Simulation summary

| formula | symmetry | system | method | remark | surface energy per unit area [J/m²] |
|---|---|---|---|---|---|
| ordered In0.5Al0.5Se | C2/c | (010) facet, 12.1 Å thick film | DFT (LDA) | doubtful: it includes the strain energy of another functional's geometry | 0.27 |
| Cu3Co | C2/m | (010) facet, 7.4 Å thick film | MEAM (force field) | - | 1.51 |
| RuPd5GeSi2 | Amm2 | (110) surface, 5.2 Å film | DFT-PBEsol | - | 1.77 |
| Ca3MgIn | Cmcm | (001) surface, 10.9 Å film | DFT-HSE06 | doubtful: it includes the strain energy of another functional's geometry | 0.60 |
| AlNiP | F-43m | (110) facet, 11.5 Å thick film | DFT-PBEsol | - | 1.25 |
| Ni2Ru5 | R-3m | (11-20) facet, 5.3 Å thick film | DFT-r2SCAN | - | 2.77 |
| Al2BaTe4 | P4/nbm | (100) facet, 4.2 Å thick film | BLYP+D3 | doubtful: it includes the strain energy of another functional's geometry | 0.37 |
| Fe3As | Pm-3m | (111) facet, 8.3 Å thick film | MACE-MPA-0 (machine-learned potential) | - | 1.05 |
| SrLa2 | P-3m1 | (10-10) surface, 6.6 Å film | DFT-r2SCAN | - | 0.65 |
| Pd5V2 | C2/c | (110) facet, 8.7 Å thick film | SevenNet-0 (machine-learned potential) | - | 1.47 |
| CoRuTi2Si2 | Pmn21 | (100) facet, 7.6 Å thick film | BEEF-vdW | doubtful: it includes the strain energy of another functional's geometry | 2.53 |
| MnB | Cmcm | (001) surface, 17.6 Å film | DFT-r2SCAN | - | 2.89 |
| 3R-silver indium oxide | - | (10-10) facet, 4.7 Å thick film | WC | doubtful: it includes the strain energy of another functional's geometry | 1.60 |
| NbK3Se2Te2 | Fmm2 | (110) facet, 8.1 Å thick film | DFT-r2SCAN | - | 0.20 |
| Ni5Pt | P4/mmm | (110) facet, 7.3 Å thick film | MACE-MPA-0 (machine-learned potential) | - | 2.51 |
| ordered Mg0.8Zn0.2In | P-1 | (001) facet, 13.5 Å thick film | DFT-HSE06 | doubtful: it includes the strain energy of another functional's geometry | 0.63 |
| W2MoCrN4 | P-6m2 | (11-20) surface, 5.6 Å film | DFT-r2SCAN | - | 2.29 |
| Fe2CaSi2 | I4/mmm | (101) facet, 10.8 Å thick film | DFT (LDA) | doubtful: it includes the strain energy of another functional's geometry | 2.03 |
| Sn2Rh2Sr | I4/mmm | (101) facet, 8.2 Å thick film | DFT (LDA) | doubtful: it includes the strain energy of another functional's geometry | 1.42 |
| Co2Sc5 | C2/c | (001) facet, 15.8 Å thick film | DFT-r2SCAN | - | 1.46 |
| BiCs2F6 | P-3m1 | (10-10) facet, 5.6 Å thick film | DFT-r2SCAN | - | 0.19 |
| Pb3SeTe2 | Immm | (001) facet, 13.4 Å thick film | DFT-r2SCAN | - | 0.30 |
| RbBeF3 | P212121 | (001) surface, 6.3 Å film | HSEsol | doubtful: it includes the strain energy of another functional's geometry | 0.15 |
| Ga3La3Ge | Imm2 | (010) facet, 4.4 Å thick film | DFT-HSE06 | doubtful: it includes the strain energy of another functional's geometry | 1.15 |
| RuCr2V3 | P4/mmm | (101) facet, 8.3 Å thick film | DFT-HSE06 | doubtful: it includes the strain energy of another functional's geometry | 3.47 |
| Rh3Ni4 | I4/mmm | (101) surface, 7.8 Å film | DFT (LDA) | doubtful: it includes the strain energy of another functional's geometry | 3.06 |
| In2PSb | Amm2 | (110) surface, 9.1 Å film | DFT (LDA) | doubtful: it includes the strain energy of another functional's geometry | 0.45 |
| Sn2NiMg | Cmmm | (100) facet, 4.6 Å thick film | MACE-MPA-0 (machine-learned potential) | - | 0.66 |
| Co6Fe5Si | Immm | (001) facet, 11.8 Å thick film | DFT-PBEsol | - | 2.69 |
| WTiB2 | Pmc21 | (010) facet, 13.4 Å thick film | MS-PBEl | doubtful: it includes the strain energy of another functional's geometry | 4.07 |
| Pt2GeSn | Pmmn | (100) surface, 7.9 Å film | DFT (LDA) | doubtful: it includes the strain energy of another functional's geometry | 1.34 |
| CrLaS3 | Pnma | (001) facet, 6.5 Å thick film | SevenNet-l3i5 (machine-learned potential) | - | 0.71 |